Q: What does HSE06-D3(BJ)//r2SCAN+rVV10 give for the reaction Ga* + 3 F* + NH3(g) → GaF3(NH3)(g) at the added Ga atom (originally bonded to 6 F) on GaF3(01-12) with one added GaF3 unit (2.01 nm² cell) (remark: not checked against measurements)?
A: The overall reaction energy per atom removed is 0.83 eV.

Q: What does ωB97M-V//r2SCAN+rVV10 give for the reaction Hf* + 4 F* + 2 Htfac(g) → Hf vacancy + HfF2(tfac)2(g) + 2 HF(g) (tfac = trifluoroacetylacetonate) at a top Hf atom (originally bonded to 6 F; already out on the surface, 6.3 Å from its lattice site) on fluorinated m-HfO2(-111) with 18.3 F/nm² (rebuilt surface geometry, in-plane cell area 1.31 nm²) (remark: r2SCAN+rVV10 missed its lab check on which materials etch; the surface has many rebuilt forms, and lower ones may exist; the surface is metastable, as it has a lower form)?
A: The overall reaction energy per atom removed is 1.87 eV.